Compound; Symmetry; Case; Method; Remark; Surface energy γ [J m-2]
Ti3SnN; Cmcm; (011) surface; r²SCAN; -; 1.8
Tb₂TeS₂(301) surface; Pnma, orthorhombic; -; r²SCAN; -; 0.6
Hf₆Os₇Al₁₆(111) surface; Fm3̄m, cubic; -; r²SCAN; -; 2.0
La3Pd4Ge4; Immm; (114) surface; r²SCAN; -; 1.0
Nb4NiGe; P4/mcc; (100) surface, no spin; r²SCAN; -; 2.5
Fe9Co7; Pm-3m; (210) surface; r²SCAN; -; 2.9
AuGaSe₂(211) surface; I4̄2d, tetragonal; -; r²SCAN+rVV10; perhaps lowered by a distortion; 0.3
Ba₂Ag₃InSn₄(110) surface; P4̄m2, tetragonal; -; r²SCAN; -; 0.7
Tm₃NiRhIn₄(123̄1) surface; P6̄, hexagonal; no spin; r²SCAN+rVV10; -; 1.5
Ag₆Cd(112̄0) surface; R3̄, rhombohedral; -; r²SCAN; -; 0.9
Ti₆AuIn(312) surface; Pm3̄, cubic; -; PBEsol; -; 2.2
BaBiO₃(221) surface; Pm3̄m, cubic; -; PBEsol; -; 0.5
Ca₂PCl(0001) surface; R3̄m, rhombohedral; -; r²SCAN+rVV10; -; 0.5
Li₂SrAl₂Sn₂(112̄6) surface; R3̄m, rhombohedral; -; r²SCAN; -; 0.7
Cu₄Zn₃Ga(113) surface; P4/mmm, tetragonal; -; r²SCAN; -; 1.4
Sr₂AgIn₃(001) surface; Cm, monoclinic; -; r²SCAN; -; 0.6
MgHgCd₂S₄(110) surface; I4̄2m, tetragonal; -; r²SCAN; -; 0.5
Ba₃CaSi₈(112̄0) surface; R32, rhombohedral; -; r²SCAN; -; 0.8
ZnBe₂S₃(010) surface; Cc, monoclinic; -; r²SCAN; -; 0.6
rock-salt PbSe(110) surface; Fm3̄m, cubic; -; r²SCAN+rVV10; -; 0.5
Sr2ZrPt7Ge3; I-4m2; (116) surface; r²SCAN; -; 1.2
Nb₄GaC₂(202̄3) surface; P6₃/mmc, hexagonal; -; r²SCAN; -; 2.6
Y₆Se₂S(011) surface; P2₁/c, monoclinic; -; r²SCAN; -; 1.1
Pb₉(ClO₄)₂F₁₆(011̄2) surface; R3̄, rhombohedral; -; r²SCAN+rVV10; -; 0.4
LiBi; Fm-3m; (111) surface; r²SCAN+rVV10; -; 0.4
SrZnBi₂(101) surface; I4/mmm, tetragonal; -; r²SCAN+rVV10; -; 0.6
Al2SbAs; P-4m2; (100) surface; r²SCAN; -; 0.7
AgZnInTe₃(100) surface; Cm, monoclinic; -; r²SCAN; may be polar; 0.4
Sc5AsS4; Immm; (105) surface; r²SCAN; -; 0.6
Y4AuTe3; Cmmm; (201) surface; r²SCAN+rVV10; -; 0.7
RbLaS2; R-3m; (10-17) surface; r²SCAN; -; 0.4
Zn₃BeTe₄(100) surface; P4̄3m, cubic; -; r²SCAN; -; 0.5